Simulation summary

Crystal, Symmetry, System, Method, Remark, Substitution energy [eV]
RhPt5, P4/mmm, "Pd substituting for Pt (site 3 of 3), 1 in 45", MS-PBEl, doubtful: it includes the strain energy of another functional's geometry, 0.05
tetragonal InPt4Sr2Zn3, "P-4m2, #115", "In-site Tl (TlIn), substituted fraction x = 1/4", r²SCAN, -, 0.89